Calculated properties

1. OH-terminated amorphous HfO2 (6.7 OH nm⁻²), 1,2-ethanedithiol adsorbed, cell footprint 1.19 nm², gas pressure set to 10 Pa: transition-state theory on optB88-vdW//r2SCAN+rVV10 (remark: not checked against measurements; one patch of a glass that a learned potential made) log10 of the equilibrium fractional coverage by the intact molecule, ignoring reactions (250 °C) -1.8
2. anatase TiO2(101) fluorinated to 10.3 F per nm², ligand transfer F* + SiCl2(CH3)2 → Cl* + SiFCl(CH3)2, which hands Cl to a top Ti atom (originally bonded to 4 O and 2 F), 1.16 nm^2 surface supercell: r2SCAN+rVV10 (remark: not checked against measurements; includes a rearrangement after desorption) desorption energy of the gaseous product -0.38 eV
3. La3Sn4 (Cmcm), r2SCAN structure, axes a < b < c: DFT-r2SCAN ballistic conductance per area (across the (111) plane) 0.205 ×10¹⁵ S/m²
4. clean Ru(0001) surface, bis(ethylcyclopentadienyl)ruthenium adsorbed on a full inhibitor layer of N,N-dimethylaniline (bound by PhNMe2 → C8H10N* + ½ H2; 1.9 per nm²), cell footprint 1.57 nm², gas pressure set to 10 Pa: transition-state theory on optB88-vdW//r2SCAN+rVV10 (remark: not checked against measurements; with estimated vibrations) log10 of the equilibrium fractional coverage by the intact molecule, ignoring reactions (250 °C) -5.8
5. breakup of surface-bound CH2CCHCC into an adsorbed CHCCHCC fragment and one hydrogen adatom on the scandium/silicon-terminated (010) face of ScSi (c the shortest axis, b the longest): rev-vdW-DF2 (remark: this method missed its lab check) activation barrier from the adsorbed reactant 1.05 eV
6. gas-phase reaction La(NEtMe)3 + NH3 → La(NH2)(NEtMe)2 + HNEtMe: ωB97M(2)//PBE0-D3(BJ) (remark: not checked against measurements; the saddle lies below the separated products; the reactants first form a complex; the barrier from the reactants' complex may be much higher) activation enthalpy at 298 K (one step, from separated reactants) -37.8 kJ/mol
7. reaction WF2(NH2)(g) → WF2(g) + NH2(g): r2SCAN-D4//ωB97X-D3(BJ) (remark: not checked against measurements; a ground state's spin is unsure) bond dissociation energy at 0 K 4.14 eV
8. In-Ga-Zn oxide (amorphous, 5:1:6 metal atomic ratio), H atom (neighbours In at 1.89 Å (which has 5 O), In at 2.00 Å (5 O), In at 2.18 Å (5 O); nearest O at 2.51 and 2.53 Å) at interstitial H (charge -1; as H on metal; nearest metals In at 1.9 Å, In at 2.0 Å, In at 2.2 Å, Zn at 2.9 Å and In at 3.5 Å): LAK on r2SCAN geometries (remark: such values missed their lab check, which had only other elements; a learned potential made the glass; usually not the lowest form at this charge; includes a lasting rearrangement of the glass) quadrupole coupling C_Q of ²H 0.050 MHz, field-gradient asymmetry η 0.66
9. threefold-coordinated Si atom with one dangling bond and three Si neighbours, near the interface between HfO2 and Si(001), 0.6 Å into the Si from interface 1, the upper (001) face of Si against HfO2, Fermi level at the VBM of Si, against H2 molecules: DFT-r2SCAN (remark: one site in one model; not checked against measurements) formation energy from the H-passivated site (charge 0) 0.96 eV, formation energy from the H-passivated site (charge -1) 1.59 eV
10. clean W(110) surface, reaction MoCl5 → MoCl4* + Cl* at a full inhibitor layer of benzenethiol (bound by PhSH → C6H5* + S* + ½ H2; 2.0 per nm²), less one molecule per cell,, cell footprint 1.48 nm², gas pressure set to 10 Pa: transition-state theory on r2SCAN+rVV10 (remark: not checked against measurements; from a constrained structure, not a true saddle; with estimated vibrations) log10 of the reverse rate constant in s⁻¹ (400 °C) 7.9, log10 of the reaction probability per collision (400 °C) 0.0
11. non-crystalline silicon oxycarbide containing 9 atom % C but no H (simulation cell Si42C10O64), one CO molecule: rev-vdW-DF2 on r2SCAN+rVV10 geometries (remark: not checked against measurements; the glass is a bond-switching model; for the intact gas, which may also react with the glass) barrier to permeation (highest point of the easiest path through the glass, relative to the free gas, median over 5 cells) 0.64 eV, barrier to diffusion (highest point of the easiest path through the glass, relative to the lowest site, median over 5 cells) 0.98 eV
12. dissociative electron capture by C3H8 in the gas phase giving C2H5 + CH3⁻, parent molecule: propane: B2GP-PLYP-D3(BJ)//ωB97X-D3(BJ) (remark: not checked against measurements) thermochemical threshold energy at 0 K 3.70 eV